Computed values

crystal  system  theory  remark  result
free-standing (001) slab of monoclinic (P21/c) ZrO2 with 6 cation layers  27 Å² surface cell, 3 H2O added to each of the top and bottom faces  HSE06 on r2SCAN+rVV10 geometries  not checked against measurements; sensitive to the arrangement of H  size of the vacuum-level shift from one face to the other 0.00 eV; change in ionization potential relative to the bare film (from the bulk VBM, averaged over both surfaces) -1.52 eV
a free-standing (100) film of 6 cation layers cut from rutile (P42/mnm) TiO2  2×2 cell, with 5 HF taken up on each face per 54 Å² cell  PBEsol on r2SCAN+rVV10 geometries  not checked against measurements; some molecules are loosely bound and turn easily; sensitive to the arrangement of H  size of the vacuum-level shift from one face to the other 0.01 eV